Simulation summary

| Formula | Symmetry | Case | Theory | Result | measured |
|---|---|---|---|---|---|
| Pb2SnS2Se | #44 | [100] axis strained uniaxially by -2% | DFT (PBEsol) | cell length a 4.087 Å; b lattice parameter 5.925 Å; c-axis lattice parameter 12.69 Å; D_calc 7.307 g cm⁻³; mean distance to the closest neighbouring atom 2.901 Å; shortest Pb–neighbor distance in the first coordination shell 2.904 Å | - |
| NaCoF4 | #65 | (001) in-plane biaxial strain of -1% | DFT (PBEsol) | cell length a 6.822 Å; b lattice parameter 7.057 Å; c-axis lattice parameter 3.144 Å; D_calc 3.465 g cm⁻³; mean distance to the closest neighbouring atom 1.953 Å; shortest F–neighbor distance in the first coordination shell 1.822 Å | - |
| zinc-blende InP | F-43m | - | DFT (PBE) | cell length a 5.947 Å; D_calc 4.605 g cm⁻³; mean distance to the closest neighbouring atom 2.575 Å | a = 5.87 Å (cubic, single crystal), density 4.79 g/cm³ (theoretical density) |
| W2Mo3 | R-3m | at 10 GPa | DFT (PBEsol) | cell length a 2.929 Å; c-axis lattice parameter 30.91 Å; D_calc 14.22 g cm⁻³; mean distance to the closest neighbouring atom 2.660 Å; shortest W–neighbor distance in the first coordination shell 2.671 Å; d_max from W to its first coordination shell 2.929 Å | - |